FeSbV [F-43m], on the lattice of NbFeSb; WC (remark: without LO-TO splitting); highest zone-center phonon frequency 239 cm⁻¹
octalithium plumbate (Li8PbO6) [R-3], -3% biaxial strain in the (11-20) plane; DFT (PBEsol); computed smallest direct gap 2.834 eV
Ga3PAs2 [P63mc]; GW (G0W0@PBE); computed band gap 1.48 eV
ordered Mg0.5Cd0.5In2S4 [F-43m]; PET-OMAD-S (machine-learned potential); formation energy -0.75 eV per atom
CNZr3 [R-3], +1.6% uniaxial strain along [0001]; DFT (r2SCAN); density of states within about 0.2 eV of the Fermi level 0.678 states/eV per atom; energy relative to the unstrained cell 3.412 meV/atom; uniaxial stress, positive in tension 4.684 GPa
CuO4Rh2 [Fd-3m], at 9 GPa; DFT (PBE) (remark: doubtful: the average over energy may be far from the value at the Fermi level itself, and can even change the other way); density of states within about 0.4 eV of the Fermi level 0.593 states/eV per atom; spin polarisation near the Fermi level -46.49 %
ordered Sc0.4Ga0.2Al0.4N [R3m]; DFT-LDA; mean electron effective mass 1.34 electron masses
CoNiO6Sr2 [P4/mmm]; WC; net magnetic moment 0.37 μB per atom
O9Pb3SnTi2 [Cmmm]; DFT (PBEsol); density 8.638 g/cm³; mean distance to the nearest neighbour 2.090 Å; lattice constant a 5.616 Å; lattice constant b 16.84 Å; lattice constant c 3.985 Å; mean distance from the Sn site to its 6 nearest neighbours 2.036 Å
wurtzite aluminum nitride [P6_3mc]; hybrid DFT (HSE06); computed smallest direct gap 5.562 eV [observed: band gap = 6.2 eV (wurtzite, 300 K, direct)]
WMoO6, sheet, +1% biaxial strain in its plane; DFT (PBE); energy relative to the unstrained cell 2.830 meV/atom; mean in-plane stress, positive in tension 2.859 N/m
O2PbSeZr [P4/mmm], at 2.5 GPa; MACE-MPA-0 (machine-learned potential) (remark: without LO-TO splitting); highest zone-center phonon frequency 386 cm⁻¹